G0W0@r2SCAN gives zinc blende RuC a calculated E$_{g}$,dir − E$_{g}$ (G0W0, no excitonic effects) of 0.36 eV.
G0W0@r2SCAN gives PdRe$_{2}$O$_{8}$ (C222$_{1}$) a calculated E$_{g}$,dir − E$_{g}$ (G0W0, no excitonic effects) of 0.00 eV.
G0W0@r2SCAN gives Ga$_{2}$MoN$_{4}$ (R-3) a calculated E$_{g}$,dir − E$_{g}$ (G0W0, no excitonic effects) of 0.00 eV.
G0W0@r2SCAN gives antifluorite Be$_{2}$C a calculated E$_{g}$,dir − E$_{g}$ (G0W0, no excitonic effects) of 3.34 eV.
G0W0@r2SCAN gives LaGaGeO$_{5}$ (Pbam) a calculated E$_{g}$,dir − E$_{g}$ (G0W0, no excitonic effects) of 0.18 eV.
G0W0@r2SCAN gives LaAgTi$_{2}$O$_{6}$ (R32) a calculated E$_{g}$,dir − E$_{g}$ (G0W0, no excitonic effects) of 0.15 eV.
G0W0@r2SCAN predicts that cubic ZrOS has a calculated E$_{g}$,dir − E$_{g}$ (G0W0, no excitonic effects) of 0.69 eV.
G0W0@r2SCAN gives AuS3O9F3 (P21/c) a calculated E$_{g}$,dir − E$_{g}$ (G0W0, no excitonic effects) of 0.00 eV.
G0W0@r2SCAN predicts that Rb$_{4}$Au$_{3}$Br (Im-3m) has a calculated E$_{g}$,dir − E$_{g}$ (G0W0, no excitonic effects) of 0.00 eV.
G0W0@r2SCAN predicts that NaSbSeS (Cc) has a calculated E$_{g}$,dir − E$_{g}$ (G0W0, no excitonic effects) of 0.06 eV.
G0W0@r2SCAN predicts that Ca$_{2}$Hf$_{5}$O$_{12}$ (P-1) has a calculated E$_{g}$,dir − E$_{g}$ (G0W0, no excitonic effects) of 0.21 eV.
G0W0@r2SCAN gives CoSc3O6 (R-3) a calculated E$_{g}$,dir − E$_{g}$ (G0W0, no excitonic effects) of 0.00 eV.
G0W0@r2SCAN predicts that GeNbCl$_{6}$F$_{2}$ (C2/m) has a calculated E$_{g}$,dir − E$_{g}$ (G0W0, no excitonic effects) of 0.07 eV.
G0W0@r2SCAN gives YSiBrF4 (P21/m) a calculated E$_{g}$,dir − E$_{g}$ (G0W0, no excitonic effects) of 0.00 eV.
G0W0@r2SCAN predicts that Lu$_{2}$O$_{3}$ (Pbcn) has a calculated E$_{g}$,dir − E$_{g}$ (G0W0, no excitonic effects) of 0.14 eV.
G0W0@r2SCAN gives MoB$_{2}$S$_{4}$ (P3m1) a calculated E$_{g}$,dir − E$_{g}$ (G0W0, no excitonic effects) of 0.33 eV.
G0W0@r2SCAN predicts that thoreaulite (SnTa$_{2}$O$_{6}$) has a calculated E$_{g}$,dir − E$_{g}$ (G0W0, no excitonic effects) of 0.03 eV.
G0W0@r2SCAN predicts that ZnBe$_{3}$Se$_{4}$ (I-42m) has a calculated E$_{g}$,dir − E$_{g}$ (G0W0, no excitonic effects) of 0.00 eV.
G0W0@r2SCAN gives Si$_{3}$O$_{6}$S (Cm) a calculated E$_{g}$,dir − E$_{g}$ (G0W0, no excitonic effects) of 0.00 eV.
G0W0@r2SCAN gives CaTi$_{2}$SnO$_{6}$ (Pmc2$_{1}$) a calculated E$_{g}$,dir − E$_{g}$ (G0W0, no excitonic effects) of 0.14 eV.
G0W0@r2SCAN gives HfTiNb4O8N4 (P21) a calculated E$_{g}$,dir − E$_{g}$ (G0W0, no excitonic effects) of 0.06 eV.
G0W0@r2SCAN predicts that ZnAlSbTe (Pmn2$_{1}$) has a calculated E$_{g}$,dir − E$_{g}$ (G0W0, no excitonic effects) of 0.00 eV.
G0W0@r2SCAN gives GeTe2S8O18F6 (P-1) a calculated E$_{g}$,dir − E$_{g}$ (G0W0, no excitonic effects) of 0.00 eV.
G0W0@r2SCAN gives HgSi$_{2}$O$_{5}$ (P-1) a calculated E$_{g}$,dir − E$_{g}$ (G0W0, no excitonic effects) of 0.05 eV.
G0W0@r2SCAN predicts that GeNbCl$_{5}$F$_{3}$ (P-1) has a calculated E$_{g}$,dir − E$_{g}$ (G0W0, no excitonic effects) of 0.03 eV.
G0W0@r2SCAN gives NaBaTiTaO$_{6}$ (R3m) a calculated E$_{g}$,dir − E$_{g}$ (G0W0, no excitonic effects) of 0.00 eV.
G0W0@r2SCAN gives GaAlP$_{2}$ (P6$_{3}$mc) a calculated E$_{g}$,dir − E$_{g}$ (G0W0, no excitonic effects) of 0.05 eV.
G0W0@r2SCAN gives CsRbMgGeTe$_{4}$ (C2) a calculated E$_{g}$,dir − E$_{g}$ (G0W0, no excitonic effects) of 0.15 eV.
G0W0@r2SCAN gives Ga2AlP3 (P63mc) a calculated E$_{g}$,dir − E$_{g}$ (G0W0, no excitonic effects) of 0.15 eV.
G0W0@r2SCAN predicts that ZnIrSbS$_{2}$ (Pca2$_{1}$) has a calculated E$_{g}$,dir − E$_{g}$ (G0W0, no excitonic effects) of 0.25 eV.
G0W0@r2SCAN predicts that wurtzite GaN (P63mc) has a calculated E$_{g}$,dir − E$_{g}$ (G0W0, no excitonic effects) of 0.00 eV.
G0W0@r2SCAN predicts that trigonal ZnTc₂O₈ (zinc pertechnetate) (P-3) has a calculated E$_{g}$,dir − E$_{g}$ (G0W0, no excitonic effects) of 0.09 eV.